TM run on ordered W0.5Mo0.5Si2C3 (P3m1), neutral vacant carbon site (site 5 of 6), 48 atoms/cell finished: near-Fermi-level density of states (DOS, window half-width ≈ 0.4 eV) = 0.332 states/eV per atom
LDA run on Mn2Co3Ge (P-3m1), Sb substituting for Ge, 1 in 6 finished: near-Fermi-level density of states (DOS, window half-width ≈ 0.4 eV) = 0.647 states/eV per atom, spin polarization P close to the Fermi level = 40.60 %, net spin magnetization integrated over the cell = 55 μB, maximum spin magnetic moment on a single atom = 2.896 μB
WC run on Al5CoTa (P4/mmm) finished: near-Fermi-level density of states (DOS, window half-width ≈ 0.4 eV) = 0.480 states/eV per atom
PBEsol run on BiSc2Se (R3m), neutral vacant scandium site (site 2 of 2), 28 atoms/cell finished: near-Fermi-level density of states (DOS, window half-width ≈ 0.4 eV) = 0.662 states/eV per atom